First-principles data

## O-site vacancy in the amorphous phase of In2O3, S2 (180-atom structural model)
HISS results
remark: a learned potential made the glass; not checked against measurements; corrected for the glass's own relaxation
long-range migration barrier from the deepest site (charge +2): 1.52 eV

## hydrogen interstitial defect in amorphous In-W-Zn oxide of metal composition In:W:Zn = 3:1:2, S5 (155-atom structural model)
HSE06 (relaxed in HSE06) results
remark: a learned potential made the glass; the activation energy is too high, to judge by measurements on In-Ga-Zn oxides
long-range migration barrier from the deepest site (charge +1): 1.29 eV

## V_O defect in amorphous In-Ga-Zn oxide, In/Ga/Zn = 2/1/1, S2 (171-atom structural model)
HSE06 (relaxed in HSE06) results
remark: a learned potential made the glass; not checked against measurements; corrected for the glass's own relaxation
long-range migration barrier from the deepest site (charge +2): 1.28 eV